DFT results

| Crystal | Space group | Case | Method | MLIP adsorption energy of CH3 (MLIP-relaxed structure) [eV] |
|---|---|---|---|---|
| Er2NiBi2 | R3m | (10-14) surface | PET-MAD, on a structure that it relaxed and DFT didn't | -0.07 |
| TbCoGe2 | Cmcm | (131) surface | PET-MAD, on a structure that it relaxed and DFT didn't | 0.03 |